DD-PBE0 on HSE06 geometries run on zircon-type ZrSiO₄, fluorine incorporated on the oxygen sublattice (FO), charge 0, spin 1/2, about Cs symmetry, nucleus: Zr with 7 O at 2.12 to 2.34 Å, with the most spin (remark: not checked against measurements; this charge is never the stable one) finished: quadrupole coupling eQVzz/h of ⁹¹Zr = 17.3 MHz
harmonic transition-state theory on RPBE//rev-vdW-DF2 run on SiH₂I₂* dissociation to SiH₂I* + I* on the (111) face of Si-terminated NiSi₂ carrying 1.7 PF₃ per nm², in-plane cell area 1.15 nm² (remark: an adsorbed state may be short-lived; only an estimate, as no saddle converged; the reactant is unbound in this method, so this means little) finished: log10 of the forward rate constant in s⁻¹ (200 °C) = 9.3, log10 of the forward rate constant in s⁻¹ (300 °C) = 9.9, log10 of the forward rate constant in s⁻¹ (400 °C) = 10.3
ωB97M-V/SMD//B3LYP-D4 run on second transition state of F⁻ attack on the HfO₂ model cluster Hf(OH)₃-OHf(OH)₃ in aqueous solution (Hf–O cleavage pathway), 2 further explicit waters, etchant at 1 mol/L, a path on which the metal first binds the new group; at this point: H transfer finished: Hf-O Wiberg bond order (bond to the leaving group) = 0.40, intrinsic atomic orbital charge on the central Hf = 1.74 e, intrinsic atomic orbital charge on the leaving O = -0.87 e
RPBE//rev-vdW-DF2 run on the reaction Mo(CH2CHCH2)Cp(CO)2* → Mo(CH2CHCH)Cp(CO)2* + H* on Mo(110) precovered with 9.1 CO per nm², 1.75 nm² cell finished: energy of the transition state less that on the clean surface, both relative to the gas = 3.26 eV
optB86b-vdW on r2SCAN geometries run on tantalum nitride Ta₄N₅ in I4/m, ruthenium incorporated on the nitrogen sublattice (RuN), lowest-energy inequivalent site (remark: not checked against measurements) finished: solution energy (against bulk Ru and N2) = 4.16 eV
LDA run on perovskite CaTiO₃ with 1 Bi and 1 Na both substituting for Ca per 8 formula units, lowest-energy ordering sampled, stress-free Pm structure, pseudocubic axes labeled so that a ≤ b ≤ c (remark: not checked against measurements; the perovskite cell's tilts and polarity may come from its cation order; the cell is polar, so this may be a frozen ferroelectric's response; includes local shifts around the defects) finished: ionic polarization from formal charges = 8.9 μC/cm²
r²SCAN run on Ge-doped InGaZnO₄ (R3m, 4% of In sites, 4.9×10²⁰ cm⁻³), periodically doped crystal, Ga and Zn segregated by layer, neutral dopants, cell held at the pristine r2SCAN size and shape, no spin-orbit interaction (remark: not checked against measurements) finished: Fermi level above the conduction band edge = 0.785 eV
LAK with a full core hole on r2SCAN geometries run on amorphous InGaZnO4 of low density (5.24 g/cm³), O atom (neighbours Ga at 1.83 Å (which has 4 O), In at 2.15 Å (5 O), In at 2.18 Å (5 O)), defect-free, quenched sample 5, 1 eV broadening, energy scale calibrated to ZnO's measured peak (remark: not checked against measurements; a learned potential made the glass) finished: peak cross-section of the O K-edge absorption (1st of 2 peaks) = 1.19 Mb, peak cross-section of the O K-edge absorption (2nd of 2 peaks) = 0.60 Mb